Simulation summary

Crystal  Space group  Case  Method  Remark  Result
interfacial N dangling bond backed by three Ga, with F added, in Si3N4 on the polar faces of Al0.25Ga0.75N  -  1.0 Å into the Al0.25Ga0.75N from interface 2, the N face, (000-1), of Al0.25Ga0.75N against Si3N4  HISS  one site in one model; a lower structure may be missing; the passivant doesn't stay bonded at the defect; the defect moves or rebonds away from this site; its depth differs with its charge; the same calculation in HSE06 missed its lab check  defect transition level (-1/-2) above EV of Al0.25Ga0.75N 2.53 eV
a-InGaO (In:Ga = 1:1)  -  Ga atom (bonded to 4 O; 2.55 Å from the defect) at interstitial H (charge -1; as a hydroxyl; nearest metals Ga at 2.3 Å, Ga at 2.6 Å, In at 2.6 Å, In at 2.9 Å and Ga at 3.1 Å)  r²SCAN  not checked against measurements; a learned potential made the glass; metals trap two of the electrons, and in HSE06 such forms are almost never as stable as charge +1; includes a lasting rearrangement of the glass; without the cell's charged background, about 0.2 eV higher per unit of positive charge; with the core hole its sign may differ  initial-state chemical shift of the Ga 1s binding energy from its mean in the defect-free film 0.49 eV; Ga 1s binding energy shift without final-state effects, relative to the same atom in the absence of the defect -0.11 eV
MeOH adsorbed on Ge(111), with one Cl on each top Ge atom  -  coverage 0.80 per nm², intact  RPBE-D3//r²SCAN+rVV10  not checked against measurements  E_ads (negative for stable adsorption) -0.20 eV
F-terminated amorphous HfO2 (6.7 F nm⁻²)  -  N atom (bonded to N) of intact adsorbed N2O, coverage 0.84 per nm²  r²SCAN on r²SCAN+rVV10 geometries  one small patch, and a learned potential made the glass; the surface is metastable, as it has a lower form; less sure, as electrons probably drifted into a level that the hole pulls down  atoms-in-molecules (AIM) charge on N with the core vacancy present and its charge counted -0.21 e; ΔN_Bader of the adsorbate (core-hole state minus ground state, overestimates charge transfer) 0.34
GaN(10-10), with one NH2 on each top Ga and one H on each top N  -  band of the rock of CH3 bonded to Si (the highest in wavenumber of 3 such; 3 modes per cell) at the reacting site after the step N-H* + SiMe3(NMe2) → N-SiMe3* + HNMe2, 1.0 nm² cell  r²SCAN+rVV10  not checked against measurements; the product may have lower forms  IIR per cell (E ⊥ surface) 17 km/mol
c-BN  -  Rh dopant on a B site  r²SCAN  this charge state isn't settled  d_min(Rh–N), q = 0 1.88 Å; Rh off-site displacement, q = 0 0.01 Å
Si-site Mg at the (113) twin boundary in the C54 phase of TiSi2  -  one solute atom per 0.72 nm², with a the shortest axis and c the longest  r²SCAN  not checked against measurements; the fracture surfaces are metastable  change in Griffith work of interfacial separation per solute atom (Rice-Wang, negative if embrittling), solute kept at the site where cleavage finds it -0.30 eV; change in the Griffith work of interfacial separation due to the solute (solute left at the site where cleavage finds it) -0.07 J m-2; FS segregation energy of the solute from a substitutional site in bulk TiSi2, solute remaining at the site exposed by cleavage (negative = bound) -1.92 eV
ordered Ga0.25Al0.75P  P-43m  B dopant on an Al site, an ordered alloy  DD-RSH-CAM  -  sole stable charge state 0.00 e
ordered Hf0.5Zr0.5O2  Pc  vacancy–Sc defect pair (Vac_O–Sc_Hf), polar orthorhombic phase, Hf and Zr in alternate (001) planes, charge +1, on the O site with 2 Hf at 2.04 to 2.13 Å and 1 Zr at 2.17 Å  r²SCAN  such values missed their lab check  initial-state O 1s BE shift vs. pristine bulk (one atom, 3.8 Å from defect center) 0.16 eV; initial-state O 1s BE shift vs. pristine bulk (one atom, 4.9 Å from defect center) 0.36 eV; initial-state ΔEB(O 1s), defective minus perfect crystal, for a single atom 5.0 Å from the defect centre (lower signed value of 2 site types there) 0.27 eV; initial-state O 1s core-level shift (CLS, binding-energy scale) from pristine bulk for one atom in the shell 5.0 Å from the defect center, higher in value of the shell's 2 site classes 0.39 eV
a-GaZnO (Ga:Zn = 1:2)  -  Ga atom (bonded to 4 O at 1.83 to 1.88 Å) (the higher in coupling of 2 such), defect-free, quenched sample 6  HSE06 on r²SCAN geometries  such values missed their lab check; a learned potential made the glass; the sign means little, as η is near 1  quadrupole interaction constant C_Q of the ⁷¹Ga nucleus 12.9 MHz
a-InZnO (In:Zn = 1:5)  -  O atom (bonded to 2 In and 3 Zn; 3.83 Å from the defect) at interstitial H (charge -1; as a hydroxyl; nearest metals Zn at 2.3 Å, Zn at 2.3 Å, Zn at 2.6 Å, In at 2.6 Å and In at 2.6 Å)  r²SCAN  not checked against measurements; a learned potential made the glass; metals trap two of the electrons, and in HSE06 such forms are almost never as stable as charge +1; without the cell's charged background, about 0.2 eV higher per unit of positive charge; with the core hole its sign may differ  initial-state chemical shift of the O 1s binding energy from its mean in the defect-free film 0.37 eV; O 1s binding energy shift without final-state effects, relative to the same atom in the absence of the defect 0.05 eV
pristine TiN(100)  -  band of the Ti-Cl stretch of Cl bonded to Ti (one mode per cell) at the reacting site after the step HfCl4 → HfCl3* + Cl*, 1.2 nm² cell  r²SCAN+rVV10  not checked against measurements; the product may have lower forms; less sure, as it couples to atoms that were held  IIR per cell (E ⊥ surface) 11 km/mol
a-GaZnO (Ga:Zn = 2:1)  -  Zn atom (bonded to 4 O; 2.98 Å from the defect) at interstitial H (charge -1; as a hydroxyl; nearest metals Ga at 2.4 Å, Ga at 2.6 Å, Ga at 2.9 Å, Zn at 3.0 Å and Ga at 3.1 Å)  LAK on r²SCAN geometries  such values missed their lab check; a learned potential made the glass; metals trap two of the electrons  nuclear quadrupole coupling constant C_Q of ⁶⁷Zn 20.6 MHz
GeO2/Ge(001) interface  -  Ge atom (bonded to 1 O at 1.79 Å and 3 Ge at 2.44 to 2.67 Å; 1.6 Å from the defect's centre; 1.5 Å into the Ge from the interface) at an O vacancy (charge 0; 0.9 Å into the Ge from the interface) in a stack  HSE06 ΔSCF  atoms' shifts narrowly missed their lab check; one small model of the interface  binding-energy shift of the Ge 2p photoemission line from its mean position in the defect-free Ge interior 0.49 eV
a-InGaO (In:Ga = 1:2)  -  O atom (bonded to 2 In and 1 Ga at 1.82 to 2.17 Å), defect-free, quenched sample 6  r²SCAN  such values missed their lab check; a learned potential made the glass; the sign means little, as η is near 1  ¹⁷O quadrupolar coupling constant C_Q 4.91 MHz; η (EFG) 0.96
4H-SiC  P63mc  O on C's site next to Sc on Si's site, on the hexagonal site of C and the quasi-cubic site of Si, net spin 0 μB at charge +1 and 1 μB at charge 0  HISS  -  configuration coordinate displacement ΔQ for the +1/0 transition 2.86 amu^½ Å; maximum atomic displacement between charge states +1 and 0 0.52 Å
elementary step SiH2Cl2* → Cl* + SiH2Cl* on an Si-terminated MnP-type RhSi(011) slab (lattice setting b < a < c) carrying 12.6 preadsorbed Si per nm²  -  1.58 nm² cell  RPBE//rev-vdW-DF2  the search may have missed a lower arrangement of the layer  transition-state energy relative to the gas-phase reactant 0.99 eV
gas-phase dissociative electron attachment e⁻ + AcOnBu → CH3CH2CH2CHOC(O)CH3 + H⁻  -  parent molecule: butyl acetate  CCSD(T)//ωB97X-D3(BJ)  not checked against measurements  thermodynamic threshold (T = 0 K) 3.45 eV
TiAl  P4/mmm  L10 structure, in uniaxial strain normal to (100), lateral lattice held  r²SCAN  -  P-wave modulus M at small strain 189 GPa
freestanding (001)-oriented film of GeO2 in the α-PbO2 structure (Pbcn, 6 cation layers thick)  -  indexed on a 4.3 × 5.3 × 4.8 Å cell, 2×1 cell, with 2 H2O taken up on each face per 46 Å² cell  r²SCAN+rVV10  not checked against measurements  surface stress σs parallel to the 8.61 Å side of the cell (+ tensile, − compressive) 0.70 N/m; surface stress component perpendicular to the 8.61 Å axis (positive in tension) 1.59 N/m; magnitude of the shear component of the surface stress along the 8.61 Å axis 0.00 N/m
Cu  Fm-3m  Ag_Cu + B_i defect complex, 108-site supercell  r²SCAN  not checked against measurements; the lone B has another site of nearly the same energy  binding energy of the lowest-energy configuration found (positive = attractive) 0.106 eV
acid hydrolysis of the Si–Si bond in the silicon cluster model Si(SiH3)3-SiH3 by H3O⁺ in aqueous solution  -  3 further explicit waters, etchant at 1 mol/L, dissociative path  ωB97M-V/C-PCM//B3LYP-D4  this method missed its lab check; the change with temperature is unreliable; probably too high, as the hydronium must stay beside the bond  log₁₀(k_TST/s⁻¹) per bond (80 °C, [etchant] = 1 M) -19.3; log₁₀(k_TST/s⁻¹) per bond (160 °C, [etchant] = 1 M) -14.9
single aluminum adatom on platinum (111) subjected to 3% in-plane biaxial compression  -  -  r²SCAN+rVV10  probably depends on the cell's size  adatom–Pt bond length (shortest) at the most stable site 2.39 Å; zad − z_top(clean) at the lowest-energy site 1.94 Å; Bader charge q in the most favorable site 1.49 e; size of the adatom's Hirshfeld spin moment at its lowest-energy binding site 0.00 Bohr magnetons
a-InZnO (In:Zn = 1:2)  -  Zn atom (bonded to 5 O; to 4 O without the defect; 3.74 Å from the defect) at interstitial H (charge -1; as H on metal; nearest metals Zn at 1.8 Å, In at 2.0 Å, In at 2.1 Å, Zn at 2.9 Å and Zn at 2.9 Å)  LAK on r²SCAN geometries  such values missed their lab check; a learned potential made the glass; usually not the lowest form at this charge; includes a lasting rearrangement of the glass  nuclear quadrupole coupling constant C_Q of ⁶⁷Zn -13.9 MHz